DFT results

a-SiO$_{2}$ (4.1 OH/nm²), Mo(C6H6)2 adsorbed on a full inhibitor layer of bis(dimethylamino)dimethylsilane (bound by SiMe2(NMe2)2 + H* → SiC4H12N* + C2H7N; 2.1 per nm²), less one molecule per cell,, 1.45 nm² cell by transition-state theory on optB88-vdW//r²SCAN+rVV10 (remark: not checked against measurements; a structure isn't fully relaxed; one patch of a glass that a learned potential made; the reference layer relaxed to a lower form; the slab has a lower form; with estimated vibrations) => Arrhenius desorption activation energy of the intact molecule at 250 °C 0.85 eV, base-10 logarithm of the rate constant for desorption of the intact molecule in s⁻¹ at 150 °C 6.3, base-10 logarithm of the rate constant for desorption of the intact molecule in s⁻¹ at 250 °C 8.3, base-10 logarithm of the rate constant for desorption of the intact molecule in s⁻¹ at 350 °C 9.6
gas-phase dissociative electron attachment e⁻ + GaMe2(iPr) → GaMe(iPr)⁻ + CH3 by PBE0-D3(BJ)//ωB97X-D3(BJ) (remark: not checked against measurements) => thermodynamic threshold energy at 0 K 2.13 eV
zinc-blende GaAs (F$\bar{4}$3m), oxygen dopant on an arsenic site adjacent to a copper dopant on a gallium site (O$_{As}$–Cu$_{Ga}$), in its lowest form at each charge by DD-r²SCAN => defect relaxation volume for q = 0 -19.9 Å^3, minimum dE_f/dε over defect orientations for biaxial tensile strain in the (001) plane, charge state 0 71 meV/%, upper bound over defect orientations of the formation energy change per unit tensile biaxial strain in the (001) plane, defect charge 0 124 meV/%, lowest slope of formation energy vs. tensile strain among defect orientations, uniaxial stress along [110], charge 0 11 meV/%, dE_f/dε for uniaxial stress ∥ [110] (ε > 0 in tension, q = 0, max. over orientations) 111 meV/%
(2×1)-reconstructed Si(100) surface with each dimer atom capped by a single H, etch step (*Si)2(*SiH)SnH + F2(g) → (*Si)(*SiH)SnHF + *SiF (F2 breaking the Sn-Si back bond; Sn in place of the reacting Si atom), 1.18 nm² cell by r²SCAN+rVV10 => length of the newly formed Sn–F bond in the product 2.00 angstrom, length of the newly formed Si–F bond in the product 1.65 angstrom
a-InGaZnO$_{4}$ model prepared by cooling at 3 K/ps, O atom (bonded to 3 In; 2.48 Å from the defect) at interstitial H (charge -1; as H on metal; nearest metals Zn at 1.6 Å, Zn at 1.9 Å, In at 2.5 Å, Zn at 2.7 Å and In at 2.8 Å) by HSE06 on r²SCAN geometries (remark: such values missed their lab check; a learned potential made the glass; usually not the lowest form at this charge; includes a lasting rearrangement of the glass) => C_Q(¹⁷O) 5.35 MHz
bare W(110) against amorphous Si$_{3}$N$_{4}$ having 4.3 NH$_{2}$ and 4.3 NH sites per nm², initial uptake of Mo(CO)6 after the inhibitor 3-hexyne (100 Pa; a full layer wherever it stays), precursor at 10 Pa by transition-state theory on rev-vdW-DF2//r²SCAN+rVV10 (no better than guessing on published processes) (remark: this method missed its lab check on sticking probabilities; first steps on ideal surfaces, not a film's selectivity; one patch of a glass that a learned potential made; the limits are for a further step that takes 1 s or no time; the slab has a lower form; this approach missed its lab check on selectivity; uptake on W(110) is rough) => lower limit of log10 of the uptake-rate ratio W(110)/Si$_{3}$N$_{4}$ at 350 °C -15.3, upper limit of the log10 uptake-rate ratio W(110)/Si$_{3}$N$_{4}$ at 350 °C -13.0
free pair of neutral boron and rubidium atoms, lowest electronic state found, head-on collision, by centre-of-mass energy by scalar-relativistic LDA (remark: not checked against measurements) => distance of closest approach at 1000 eV 0.368 angstrom, distance of closest approach at 3000 eV 0.2208 angstrom
defect complex of an oxygen vacancy and an added hydrogen atom near the a-SiO$_{2}$/a-InGaZnO$_{4}$ heterointerface, 0.3 Å into the amorphous SiO2 from interface 1 by r²SCAN (remark: one site in one model; a nearby site is lower; a lower state of another sort isn't counted; the passivant doesn't stay bonded at the defect; binding against interstitial H probably comes from the glass's unlike sites, not an attraction; its depth differs with its charge; not checked against measurements) => H binding energy relative to interstitial H 4.1 Å into a-SiO$_{2}$, positive if bound, E$_{F}$ at midgap of a-InGaZnO$_{4}$ 0.51 eV
m-ZrO$_{2}$ (001) slab in vacuum (P21/c, 6 cation layers), with 1 HF taken up on each face per 27 Å² cell by HSE06 on r²SCAN+rVV10 geometries (remark: not checked against measurements; sensitive to the arrangement of H; the k-mesh can miss a band edge) => IP (average of both sides) 8.61 eV, electron affinity E$_{vac}$ − E$_{C}$ (avg. of both sides) 3.24 eV, calculated VBM–CBM gap (counting any surface states) 5.4 eV
Cu substituting for Al at the asymmetric 31° grain boundary (-5 -3 4)/(-3 2 1) in θ-CuAl2, lowest arrangement found, 1.81 antisite atoms per nm² by r²SCAN (remark: not checked against measurements) => segregation energy averaged over the antisite atoms (from a substitutional site in bulk CuAl$_{2}$, negative = favourable) -0.69 eV
chlorine incorporated in place of oxygen in an amorphous oxide of In, Ga and Zn in the atomic ratio 2:1:2, at an O site originally bonded to Ga at 1.82 Å, In at 2.17 Å, In at 2.27 Å, In at 2.31 Å by r²SCAN (remark: a learned potential made the glass; not checked against measurements; one site in one model; in a larger cell the conduction band may take its electrons) => (+/-) charge transition level below the CBM -1.21 eV
AlN:Ti,C (layered hexagonal, planarity enforced, Ti = 4.17% of cations, C = 4.17% of anions), stress-free, one quasi-random Al46Ti2C2N46 cell by HSE06 on r²SCAN+rVV10 geometries (remark: this method missed its lab check) => calculated VBM–CBM gap (counting any defect levels) 3.5 eV
Si2N2O (Cmc21), Al on Si's site, charge 0, spin 1/2, about C1 symmetry, nucleus: Al with 1 O at 1.69 Å and 3 N at 1.80 to 1.93 Å, part of the defect, 1.93 Å from the atom with the most spin by r²SCAN on HSE06 geometries => quadrupole coupling constant C$_{Q}$(²⁷Al) 12.0 MHz, Voronoi atomic spin population ρ -0.007 electrons
reaction TiCpCl3* → TiCl3* + (Cp)* on Si-terminated C54-TiSi2(111) by harmonic transition-state theory on r²SCAN+rVV10//rev-vdW-DF2 (remark: the same calculation in rev-vdW-DF2 missed its lab check on barriers; DFT didn't follow the whole path) => log10 of the forward rate constant in s⁻¹ at 200 °C 1.2, log10 of the forward rate constant in s⁻¹ at 300 °C 3.1, log10 of the forward rate constant in s⁻¹ at 400 °C 4.4, reactive sticking coefficient at 300 °C (log10) -9.2
LaF$_{3}$(0001) slab, reaction La(CH3)3* → La vacancy + La(CH3)3(g) at a top La atom (originally bonded to 9 F), 1.33 nm² cell by rev-vdW-DF2//r²SCAN+rVV10 (remark: not checked against measurements) => energy cost of releasing the etch product from the surface into the gas phase 4.44 eV
monoclinic HfO$_{2}$, space group P21/c, doped with magnesium (3.12% of cation sites) and containing 1.56% compensating oxygen vacancies, clamped to the polar phase's (111) plane at -2% biaxial strain, in its own lowest orientation, one quasi-random Hf31MgO63 cell by r²SCAN+rVV10 (remark: the monoclinic phase is strongly distorted) => effective coordination of Mg atoms 5.4, average bond length of Mg 2.084 angstrom, effective coordination of Hf atoms 6.3, average bond length of Hf 2.108 angstrom, effective coordination of O atoms 3.3, average bond length of O 2.111 angstrom